harmonic transition-state theory on optB88-vdW//rev-vdW-DF2 gives the dissociation of adsorbed CH3C(O)2CHC(CH3)O into adsorbed acetylacetonate and adsorbed O on Ni(111) (acac: acetylacetonate) (remark: the same calculation in rev-vdW-DF2 missed its lab check on barriers) a base-10 logarithm of the forward reaction rate constant in s⁻¹ at 200 °C of 12.4, a base-10 logarithm of the forward reaction rate constant in s⁻¹ at 300 °C of 12.5, a base-10 logarithm of the forward reaction rate constant in s⁻¹ at 400 °C of 12.6 and a log10 kb (s⁻¹ per site, unit coverages) at 300 °C of 3.2. harmonic transition-state theory on r²SCAN+rVV10//rev-vdW-DF2 predicts that the reaction Ru(C6H6)(chd)* → Ru(cyclo[CCHCHCHCHCH])(chd)* + H* on Ru(0001) precovered with 7.5 NH per nm² (1.59 nm² cell, chd: 1,3-cyclohexadiene) (remark: the same calculation in rev-vdW-DF2 missed its lab check on clean surfaces' barriers; may be too fast, as any rise to the separated fragments isn't counted) has a base-10 logarithm of the forward reaction rate constant in s⁻¹ at 200 °C of 3.6, a base-10 logarithm of the forward reaction rate constant in s⁻¹ at 300 °C of 5.1, a base-10 logarithm of the forward reaction rate constant in s⁻¹ at 400 °C of 6.1 and a log10 of the unblocked reaction probability per gas-surface encounter at 300 °C (no blocking by the layer) of -3.4. harmonic transition-state theory on r²SCAN+rVV10//rev-vdW-DF2 predicts that the reaction OH* → H* + O* on Rh(111) precovered with 6.0 CH3C per nm² (1.01 nm² cell) (remark: the same calculation in rev-vdW-DF2 missed its lab check on clean surfaces' barriers; the slab's lower magnetic state isn't used) has a base-10 logarithm of the forward reaction rate constant in s⁻¹ at 200 °C of 4.0, a base-10 logarithm of the forward reaction rate constant in s⁻¹ at 300 °C of 5.6, a base-10 logarithm of the forward reaction rate constant in s⁻¹ at 400 °C of 6.7 and a log10 kb (s⁻¹ per site, unit coverages) at 300 °C of 2.7. harmonic transition-state theory on optB88-vdW//rev-vdW-DF2 gives the step in which adsorbed Ir(C2H5)(CO)3 and adsorbed H react to give adsorbed Ir(CO)3 and adsorbed C2H6 on Ir(111) (remark: the same calculation in rev-vdW-DF2 missed its lab check on barriers; a ligand is bound by another atom than usual; the barrier may be far too high, as the path may not begin at the reactant's lowest pose; only an estimate, as no saddle converged) a log10 of the forward rate constant in s⁻¹ at 200 °C, per site at unit coverages of 1.9, a log10 of the forward rate constant in s⁻¹ at 300 °C, per site at unit coverages of 4.0 and a log10 of the forward rate constant in s⁻¹ at 400 °C, per site at unit coverages of 5.4. harmonic transition-state theory on rev-vdW-DF2 predicts that the reaction Co(iPr-amd)* → Co* + iPr-amd* on Co/Si-terminated CoSi(100) (iPr-amd: N,N'-diisopropylacetamidinate) (remark: this method missed its lab check on barriers; DFT didn't follow the whole path) has a base-10 logarithm of the forward reaction rate constant in s⁻¹ at 200 °C of -1.2, a base-10 logarithm of the forward reaction rate constant in s⁻¹ at 300 °C of 1.4, a base-10 logarithm of the forward reaction rate constant in s⁻¹ at 400 °C of 3.2 and a log10 kb (s⁻¹ per site, unit coverages) at 300 °C of 4.1. harmonic transition-state theory on rev-vdW-DF2 predicts that the reaction MoCp2Cl2* + B* → MoCp2Cl* + BCl* on Mo(110) (remark: this method missed its lab check on barriers; the barrier may be far too high, as the path may not begin at the reactant's lowest pose) has a log10 of the forward rate constant in s⁻¹ at 200 °C, per site at unit coverages of -4.2, a log10 of the forward rate constant in s⁻¹ at 300 °C, per site at unit coverages of -1.2, a log10 of the forward rate constant in s⁻¹ at 400 °C, per site at unit coverages of 1.0 and a log10 kb (s⁻¹ per site, unit coverages) at 300 °C of -24.3. harmonic transition-state theory on rev-vdW-DF2 predicts that SiClF3_ads → SiF3_ads + Cl_ads on silicon-terminated TiSi2(111) with the C54 structure (remark: this method missed its lab check on barriers) has a base-10 logarithm of the forward reaction rate constant in s⁻¹ at 200 °C of 5.0, a base-10 logarithm of the forward reaction rate constant in s⁻¹ at 300 °C of 6.2, a base-10 logarithm of the forward reaction rate constant in s⁻¹ at 400 °C of 7.1, a log10 kb (s⁻¹ per site, unit coverages) at 300 °C of 1.9 and a base-10 logarithm of the reactive sticking coefficient at 300 °C of -7.6. harmonic transition-state theory on optB88-vdW//rev-vdW-DF2 gives the reaction Al(CH3CH(CH2)CH3)2(Me-amd)* → Al(CH3CH(CH2)CH3)(Me-amd)* + CH3CH(CH2)CH3* on Al/Co-terminated CoAl(110) (Me-amd: N,N'-dimethylacetamidinate) (remark: the same calculation in rev-vdW-DF2 missed its lab check on barriers; the program warned about an electronic state; the saddle has no imaginary mode on a rigid slab) a base-10 logarithm of the forward reaction rate constant in s⁻¹ at 200 °C of 6.8, a base-10 logarithm of the forward reaction rate constant in s⁻¹ at 300 °C of 7.8 and a base-10 logarithm of the forward reaction rate constant in s⁻¹ at 400 °C of 8.4. harmonic transition-state theory on rev-vdW-DF2 gives the reaction Al(acac)(CH3)* → Al(CH3)* + acac* on Cu(111) (acac: acetylacetonate) (remark: this method missed its lab check on barriers) a base-10 logarithm of the forward reaction rate constant in s⁻¹ at 200 °C of -7.4, a base-10 logarithm of the forward reaction rate constant in s⁻¹ at 300 °C of -3.7, a base-10 logarithm of the forward reaction rate constant in s⁻¹ at 400 °C of -1.2 and a log10 kb (s⁻¹ per site, unit coverages) at 300 °C of 12.1. harmonic transition-state theory on RPBE//rev-vdW-DF2 predicts that the reaction CH3CH(CH3)NCHCNCH(CH3)CH3* → CH3CH(CH3)NCHCNC(CH3)CH3* + H* on Si-terminated NiSi2(111) has a base-10 logarithm of the forward reaction rate constant in s⁻¹ at 200 °C of 6.5, a base-10 logarithm of the forward reaction rate constant in s⁻¹ at 300 °C of 7.6, a base-10 logarithm of the forward reaction rate constant in s⁻¹ at 400 °C of 8.4 and a log10 kb (s⁻¹ per site, unit coverages) at 300 °C of 10.7. harmonic transition-state theory on optB88-vdW//rev-vdW-DF2 predicts that BH2(a) → BH(a) + H(a) on the W(110) facet (remark: the same calculation in rev-vdW-DF2 missed its lab check on barriers) has a base-10 logarithm of the forward reaction rate constant in s⁻¹ at 200 °C of 9.5, a base-10 logarithm of the forward reaction rate constant in s⁻¹ at 300 °C of 10.1, a base-10 logarithm of the forward reaction rate constant in s⁻¹ at 400 °C of 10.5 and a log10 kb (s⁻¹ per site, unit coverages) at 300 °C of 9.5. harmonic transition-state theory on RPBE//rev-vdW-DF2 gives Ti(NH3)Br* → TiBr* + NH3* on N/Ti-terminated TiN(100) a base-10 logarithm of the forward reaction rate constant in s⁻¹ at 200 °C of 6.3, a base-10 logarithm of the forward reaction rate constant in s⁻¹ at 300 °C of 7.4 and a base-10 logarithm of the forward reaction rate constant in s⁻¹ at 400 °C of 8.1.